Calculated properties

AuCuPdSn in #40; PBEsol; formation energy: -0.23 eV per atom
KBrCl$_6$ in #12, applied [100]–[010] shear of +3%; r2SCAN; E$_{strain}$: 0.202 meV atom⁻¹; shear stress component: 0.063 GPa
Pt$_8$SeS$_7$ in #1, uniaxial strain ∥ [010]: +1.6%; HSE06; a: 6.402 angstrom; b: 6.587 angstrom; unit cell dimension c: 6.610 angstrom; mass per unit volume: 11.10 g/cm3; mean nearest-neighbor separation: 2.325 angstrom; min. S–1NN distance: 2.303 angstrom
Mn2Rh4NiPd in Cmmm; SCAN+rVV10; calculated band gap: 0.00 eV